Simulation summary

Crystal, Space group, System, Functional, Remark, Result
Bi2CdK2Rb2, "R-3m, rhombohedral", -, HSE06, -, calculated band-gap energy 0.82 eV
In4KRb3Sb4H4, "R3m, rhombohedral", -, PBEsol, doubtful, directionally averaged hole effective mass (harmonic mean) 0.132 m_0
Co2Mo, "I41/amd, tetragonal", -, PBEsol, -, theoretical density 10.20 g/cm³; mean nearest-neighbour (NN) spacing 2.497 Å; lattice parameter a 3.581 Å; c lattice constant 21.71 Å; mean bond length between the Mo site and its 12 nearest neighbours 2.555 Å
GaNiMo6, "Pm-3, cubic", -, SevenNet-0 (machine-learned potential), -, volume per atom 15.2 Å³ per atom
Ni6PdCr, "P4/mmm, tetragonal", -, PBEsol, -, volume per atom 11.0 Å³ per atom
Hf2PbSr3O9, "P-3m1, trigonal", -, r2SCAN, -, theoretical density 7.547 g/cm³; mean nearest-neighbour (NN) spacing 2.227 Å; lattice parameter a 5.860 Å; c lattice constant 7.183 Å; mean bond length between the Hf site and its 6 nearest neighbours 2.048 Å
GaB2Sb3, "Imm2, orthorhombic", -, r2SCAN, -, volume per atom 21.3 Å³ per atom
NiGdO2, "P4/mmm, tetragonal", -, PBEsol+U, -, net spin moment 1.79 μ_B/atom
ZnHg2O3, "Cmc21, orthorhombic", -, SevenNet-l3i5 (machine-learned potential), -, "G_H 17.31 GPa; Young's modulus (Voigt–Reuss–Hill average) 49.00 GPa; Poisson's ratio (Hill) 0.415; isotropic aggregate V_P 3.690 km/s; speed of sound (shear waves, polycrystal) 1.405 km/s; Θ_D (elastic) 187.4 K"
C2H5SbO2, "P1, triclinic", 4 GPa, rVV10, -, theoretical density 3.037 g/cm³; mean nearest-neighbour (NN) spacing 1.300 Å; mean bond length between the Sb site and its 3 nearest neighbours 1.891 Å
Ni2CuSe6, C2/m, -, rVV10, -, volume per atom 19.3 Å³ per atom
Mn2BaPSb, "I4mm, tetragonal", using the BaMn2PAs cell parameters, r2SCAN, -, net spin moment 0.82 μ_B/atom